(1 0 0)-oriented GdCuHg₁₆Be₂Se₂₀ surface in P4̄ by r2SCAN+rVV10 => specific surface energy 0.4 J m⁻²
Y3Ni13Ru2 in Cmmm, (010) surface by r2SCAN meta-GGA => specific surface energy 2.1 J m⁻²
(101̄1)-oriented KNbTe₂ surface in P6₃/mmc by r2SCAN+rVV10 => specific surface energy 0.5 J m⁻²
(3 2 1)-oriented Mo₃Zn surface in Pm3̄n by r2SCAN meta-GGA => specific surface energy 2.9 J m⁻²
NaV3N4 in P-3m1, (01-11) surface by r2SCAN meta-GGA => specific surface energy 0.8 J m⁻²
(1 0 5)-oriented TiV₂Mn₂ surface in I4/mmm by r2SCAN meta-GGA => specific surface energy 2.4 J m⁻²
(1 0 1)-oriented SrZn₂Si₂ surface in I4/mmm by r2SCAN meta-GGA => specific surface energy 0.9 J m⁻²
(011̄2)-oriented delafossite AgAlO₂ surface in R3̄m by r2SCAN meta-GGA => specific surface energy 1.0 J m⁻²